According to BEEF-vdW, on RPBE's structures, the (111) surface of WV (#65) has a BEEF-vdW oxygen adsorption energy E$_{ads}$ of -2.19 eV, a BEEF-vdW nitrogen adsorption energy E$_{ads}$ of -1.91 eV and a BEEF-vdW adsorption energy difference (N minus O) of 0.28 eV.

According to BEEF-vdW, on RPBE's structures, the (111) surface of TiSi2-type TiGe$_{2}$ (slab: large) has a BEEF-vdW oxygen adsorption energy E$_{ads}$ of -0.96 eV.

According to BEEF-vdW, on RPBE's structures, the (21$\bar{3}$1) surface of ZrTe (#187) has a BEEF-vdW oxygen adsorption energy E$_{ads}$ of -2.88 eV.

According to BEEF-vdW, on RPBE's structures, the (100) surface of Zr$_{3}$ScN$_{4}$ (#221) has a BEEF-vdW oxygen adsorption energy E$_{ads}$ of -1.20 eV.

At the BEEF-vdW, on RPBE's structures level, the (001) surface of Ga$_{2}$Mn (#123) shows a BEEF-vdW oxygen adsorption energy E$_{ads}$ of 0.21 eV, a BEEF-vdW nitrogen adsorption energy E$_{ads}$ of 1.14 eV and a BEEF-vdW adsorption energy difference (N minus O) of 0.93 eV.

At the BEEF-vdW, on RPBE's structures level, the (001) surface of AgNiTi$_{4}$ (#123) shows a BEEF-vdW oxygen adsorption energy E$_{ads}$ of -3.51 eV.

According to BEEF-vdW, on RPBE's structures, the (001) surface of Co$_{3}$Sc$_{2}$Si$_{5}$ (#15) has a BEEF-vdW oxygen adsorption energy E$_{ads}$ of -1.27 eV, a BEEF-vdW nitrogen adsorption energy E$_{ads}$ of -0.92 eV and a BEEF-vdW adsorption energy difference (N minus O) of 0.36 eV.

According to BEEF-vdW, on RPBE's structures, the (010) surface of Hf$_{2}$ScSb (#63) has a BEEF-vdW oxygen adsorption energy E$_{ads}$ of -1.75 eV.

According to BEEF-vdW, on RPBE's structures, the (10$\bar{1}$2) surface of VScB$_{4}$ (#191) (slab: large) has a BEEF-vdW oxygen adsorption energy E$_{ads}$ of -2.52 eV.

At the BEEF-vdW, on RPBE's structures level, the (110) surface of B2 CoSc shows a BEEF-vdW oxygen adsorption energy E$_{ads}$ of -2.29 eV, a BEEF-vdW nitrogen adsorption energy E$_{ads}$ of -1.86 eV and a BEEF-vdW adsorption energy difference (N minus O) of 0.43 eV.

According to BEEF-vdW, on RPBE's structures, the (001) surface of FeDySi (#129) has a BEEF-vdW oxygen adsorption energy E$_{ads}$ of -1.86 eV, a BEEF-vdW carbon adsorption energy E$_{ads}$ of 2.44 eV and a BEEF-vdW adsorption energy difference (C minus O) of 4.30 eV.

At the BEEF-vdW, on RPBE's structures level, the (201) surface of Pt$_{3}$SrGe (#129) shows a BEEF-vdW oxygen adsorption energy E$_{ads}$ of 0.37 eV, a CO adsorption energy (BEEF-vdW) of -1.24 eV and a BEEF-vdW adsorption energy difference E$_{ads}$(O) − E$_{ads}$(CO) of 1.61 eV.

At the BEEF-vdW, on RPBE's structures level, the (110) surface of Sc$_{8}$Te (#139) shows a BEEF-vdW oxygen adsorption energy E$_{ads}$ of -3.71 eV.

At the BEEF-vdW, on RPBE's structures level, the (100$\bar{1}$) surface of Al$_{4}$Fe$_{3}$Mn$_{2}$ (#12) (slab: large) (remark: relaxed again into space group I4/mmm) shows a BEEF-vdW oxygen adsorption energy E$_{ads}$ of -1.18 eV, an OOH adsorption energy (BEEF-vdW) of 2.86 eV and a BEEF-vdW adsorption energy difference E$_{ads}$(O) − E$_{ads}$(OOH) of -4.04 eV.

According to BEEF-vdW, on RPBE's structures, the (0001) surface of PdSe (#166) has a BEEF-vdW oxygen adsorption energy E$_{ads}$ of 1.82 eV, an OOH adsorption energy (BEEF-vdW) of 4.07 eV and a BEEF-vdW adsorption energy difference E$_{ads}$(O) − E$_{ads}$(OOH) of -2.26 eV.

At the BEEF-vdW, on RPBE's structures level, the (111) surface of Ta$_{4}$CN (#12) shows a BEEF-vdW oxygen adsorption energy E$_{ads}$ of -2.77 eV.

At the BEEF-vdW, on RPBE's structures level, the (310) surface of ZrHf$_{4}$N$_{5}$ (#87) shows a BEEF-vdW oxygen adsorption energy E$_{ads}$ of -1.49 eV.

At the BEEF-vdW, on RPBE's structures level, the (10-10) surface of Hf6NiSb2 (P-62m) (slab: large) shows a BEEF-vdW oxygen adsorption energy E$_{ads}$ of -3.66 eV.

At the BEEF-vdW, on RPBE's structures level, the (100) surface of rock-salt LaSb (#225) (slab: large) shows a BEEF-vdW oxygen adsorption energy E$_{ads}$ of -0.63 eV.

At the BEEF-vdW, on RPBE's structures level, the (111) surface of Pd5Se8 (F-43m) shows a BEEF-vdW oxygen adsorption energy E$_{ads}$ of 1.55 eV, a CO adsorption energy (BEEF-vdW) of -0.93 eV and a BEEF-vdW adsorption energy difference E$_{ads}$(O) − E$_{ads}$(CO) of 2.47 eV.

At the BEEF-vdW, on RPBE's structures level, the (110) surface of L21 InAg$_{2}$Pr shows a BEEF-vdW oxygen adsorption energy E$_{ads}$ of -0.87 eV.

According to BEEF-vdW, on RPBE's structures, the (11-20) surface of Fe4CoAl2 (R-3m) has a BEEF-vdW oxygen adsorption energy E$_{ads}$ of -1.14 eV.

According to BEEF-vdW, on RPBE's structures, the (201) surface of YZr3N4 (Cmmm) (slab: large) has a BEEF-vdW oxygen adsorption energy E$_{ads}$ of -1.27 eV.

According to BEEF-vdW, on RPBE's structures, the (001) surface of Ti3Re2Ag (P4/mmm) has a BEEF-vdW oxygen adsorption energy E$_{ads}$ of -2.52 eV, an OOH adsorption energy (BEEF-vdW) of 3.44 eV and a BEEF-vdW adsorption energy difference E$_{ads}$(O) − E$_{ads}$(OOH) of -5.96 eV.